| compound | system | theory | remark | result |
|---|---|---|---|---|
| otherwise clean Ge(001)-2×1 | reaction Al(CH3)2* → AlCH3* + CH3* (decomposition of an adsorbed fragment; the group's CH3 moves to a surface Ge atom that is three or more bonds from its site, and its Al atom bonds to a surface Ge atom that is bonded to its site) at neighbouring atoms of two dimers in one row (Ge-Al(CH3)2 and Ge-CH3), 2.56 nm² cell | r2SCAN+rVV10 | this method missed its lab check on barriers; a higher saddle may lie on the way; may be too high, as neighbouring dimers tilt alike at a saddle; the surface rearranged as it relaxed | activation barrier relative to an intermediate 0.71 eV; reverse barrier height with respect to an intermediate 0.80 eV |
| α-cristobalite SiO2(101) with 4.9 single silanols per nm² | etch step (*CH2)2(*O)SiF + HF(g) + NH3(g) → (*CH2)2SiF2 + *OH + NH3(g) (HF breaking the Si-O back bond, with NH3 as the proton's relay; CH2 in place of two of the site's O neighbours), 1.63 nm² cell | HSE06-D3(BJ)//r2SCAN+rVV10 with a CCSD(T) cluster correction | r2SCAN+rVV10 missed its lab check on barriers | E(TS) − E(adsorbed reactants) 1.62 eV; E(TS) − E(separated reactants) 0.29 eV; ΔE‡_rev (adsorbed products → TS) 0.63 eV |
| Si(100)-(2×1), with one F on each dimer atom | etch step (*Si)2(*SiF)SiF + HF(g) → (*Si)2SiF2 + *SiHF (HF breaking the Si-Si dimer bond), 1.18 nm² cell | ωB97M-V//r2SCAN+rVV10 | r2SCAN+rVV10 missed its lab check on barriers | forward activation barrier starting from the adsorbed reactant 1.67 eV |